Computed values

compound & symmetry & system & theory & result \\
\hline
CoCuNb4W2 & R-3m, rhombohedral & - & HISS & volume 16.0 Å3/atom \\
Y5Cu4Al & P4/mmm & - & r²SCAN+SOC & calculated bandgap energy 0.00 eV \\
LiHfRhGe & F-43m & - & PET-OMAD-S (machine-learned potential) & shear modulus (VRH average) 56.06 GPa; Young's modulus (Voigt–Reuss–Hill average) 148.9 GPa; C11 182.0 GPa; C12 125.0 GPa; C44 87.94 GPa; ν (Hill average) 0.328 \\
KNaTa2O6 & Amm2 & - & DFT-PBEsol & Θ_D (elastic) 591.1 K \\
Pt8Rh & I4/mmm, tetragonal & +0.75% uniaxial strain parallel to [001] & DFT-HSE06 & volume 15.0 Å3/atom \\
ordered AlTa0.5Nb0.5O4 & Cm, monoclinic & (100) in-plane biaxial strain of -1% & DFT-r2SCAN & calculated lowest direct bandgap 4.337 eV \\
AgBiInNi3 & P-6m2, hexagonal & - & DFT-r2SCAN & calculated bandgap energy 0.00 eV \\
Zr2TiVS8 & P-3m1 & at 4 GPa & HSE06+D3(BJ) & volume 17.9 Å3/atom \\